Calculated properties

Compound; Space group; Functional; Average DOS within approximately ±0.4 eV of the Fermi level [states/eV per atom]
tetragonal Sc₅HfCu₄; No. 123; PBEsol; 0.934
tetragonal Sr₂Pd₃InSn₄; No. 115; PBEsol; 0.433